{"formula": "wurtzite ZnO", "sg": "P63mc", "case": "Cr on Zn's site, charge +1, spin 3/2, about Cs symmetry, nucleus: Zn with 4 O at 1.95 to 1.99 Å, 3.32 Å from the atom with the most spin, mean of 2 alike", "xc": "PBEsol on HSE06 geometries", "eQV_zz/h (⁶⁷Zn) [MHz]": 9.77, "net unpaired spin inside the atomic Voronoi polyhedron [electrons]": 0.012}